Computed values

We ran DFT-LDA on Pt2NiCd [#12] (+0.5% biaxial strain in the (010) plane) and found that its density of states within about 0.2 eV of the Fermi level is 0.974 states/eV per atom, its mean Fermi velocity is 3.362 10⁵ m/s, its energy relative to the unstrained cell is 0.686 meV/atom and its mean in-plane stress, positive in tension is 1.622 GPa.
We ran DFT (PBE) on Ti2Ni2GeSi3 [#6] (+3% biaxial strain in the (001) plane) and found that its density of states within about 0.2 eV of the Fermi level is 0.659 states/eV per atom, its energy relative to the unstrained cell is 14.24 meV/atom and its mean in-plane stress, positive in tension is 5.117 GPa.